formula  space group  theory  result
BaLa2Ni9  R-3m  r2SCAN meta-GGA  avg. Bader charge (Ba) 1.04 e; avg. Bader charge (La) 1.20 e; avg. Bader charge (Ni) -0.38 e
La3Os  Pnma  r2SCAN meta-GGA  avg. Bader charge (La) 0.74 e; avg. Bader charge (Os) -2.23 e
HfRhIrCu  Pmmm  r2SCAN meta-GGA  avg. Bader charge (Hf) 1.79 e; avg. Bader charge (Rh) -0.69 e; avg. Bader charge (Ir) -1.08 e; avg. Bader charge (Cu) -0.02 e
PtAg5Au4  P4/mmm  r2SCAN meta-GGA  avg. Bader charge (Pt) -0.31 e; avg. Bader charge (Ag) 0.23 e; avg. Bader charge (Au) -0.21 e
Ca1 Ga4 Mn1  #51  r2SCAN meta-GGA  avg. Bader charge (Ca) 1.34 e; avg. Bader charge (Mn) -0.01 e; avg. Bader charge (Ga) -0.33 e
Mg4 Sc5 Zn2  #55  r2SCAN meta-GGA  avg. Bader charge (Sc) 1.11 e; avg. Bader charge (Mg) -0.06 e; avg. Bader charge (Zn) -2.65 e
Pd1 Rh1 Sc2  #225  r2SCAN meta-GGA  avg. Bader charge (Sc) 1.59 e; avg. Bader charge (Rh) -1.72 e; avg. Bader charge (Pd) -1.45 e
Ag3 Al1 Ga4 La2  #115  r2SCAN meta-GGA  avg. Bader charge (La) 1.54 e; avg. Bader charge (Ag) -0.77 e; avg. Bader charge (Ga) -0.41 e; avg. Bader charge (Al) 0.86 e
Bi2 Co1 Tm6  #189  r²SCAN+rVV10  avg. Bader charge (Tm) 1.10 e; avg. Bader charge (Co) -2.71 e; avg. Bader charge (Bi) -1.95 e
YAu3Al  P21/m  r2SCAN meta-GGA  avg. Bader charge (Y) 1.84 e; avg. Bader charge (Au) -1.22 e; avg. Bader charge (Al) 1.82 e
Au1 Rb3 Te1  #11  r²SCAN+rVV10  avg. Bader charge (Rb) 0.75 e; avg. Bader charge (Au) -0.77 e; avg. Bader charge (Te) -1.48 e
Sn1 Y2 Zn5  #63  r2SCAN meta-GGA  avg. Bader charge (Y) 1.65 e; avg. Bader charge (Zn) -0.41 e; avg. Bader charge (Sn) -1.26 e
Ca3 Hf1 Pd4  #123  r2SCAN meta-GGA  avg. Bader charge (Ca) 1.33 e; avg. Bader charge (Hf) 1.69 e; avg. Bader charge (Pd) -1.42 e
KCdBr2Cl  P21/m  r²SCAN+rVV10  avg. Bader charge (K) 0.86 e; avg. Bader charge (Cd) 1.12 e; avg. Bader charge (Br) -0.62 e; avg. Bader charge (Cl) -0.73 e
Ag3 Br2 Cl6 Re1  #12  r²SCAN+rVV10  avg. Bader charge (Ag) 0.63 e; avg. Bader charge (Re) 1.86 e; avg. Bader charge (Br) -0.40 e; avg. Bader charge (Cl) -0.49 e
ordered Cs$_{0.5}$Na$_{0.5}$OsO$_4$  #164  r2SCAN meta-GGA  avg. Bader charge (Cs) 0.92 e; avg. Bader charge (Na) 0.91 e; avg. Bader charge (Os) 2.59 e; avg. Bader charge (O) -0.88 e
CaAu4Sn5  Immm  r2SCAN meta-GGA  avg. Bader charge (Ca) 1.48 e; avg. Bader charge (Au) -1.07 e; avg. Bader charge (Sn) 0.56 e
Ag1 La5 Si2  #140  r2SCAN meta-GGA  avg. Bader charge (La) 1.00 e; avg. Bader charge (Ag) -1.76 e; avg. Bader charge (Si) -1.63 e
Au8 Cu1 In2  #71  r2SCAN meta-GGA  avg. Bader charge (Cu) 0.41 e; avg. Bader charge (Au) -0.28 e; avg. Bader charge (In) 0.89 e
Mg4NiBi  Immm  r2SCAN meta-GGA  avg. Bader charge (Mg) 1.40 e; avg. Bader charge (Ni) -3.13 e; avg. Bader charge (Bi) -2.46 e
Ti1 V1 W1  #2  r2SCAN meta-GGA  avg. Bader charge (Ti) 0.50 e; avg. Bader charge (V) 0.32 e; avg. Bader charge (W) -0.82 e
Ca1 O8 Pu3 Rb4  #166  r²SCAN+U  avg. Bader charge (Rb) 0.80 e; avg. Bader charge (Ca) 1.56 e; avg. Bader charge (Pu) 2.13 e; avg. Bader charge (O) -1.40 e
In1 Ru1 Sc1  #107  r2SCAN meta-GGA  avg. Bader charge (Sc) 1.48 e; avg. Bader charge (Ru) -1.30 e; avg. Bader charge (In) -0.17 e
FeB4  P63/mmc  r2SCAN meta-GGA  avg. Bader charge (Fe) 0.41 e; avg. Bader charge (B) -0.10 e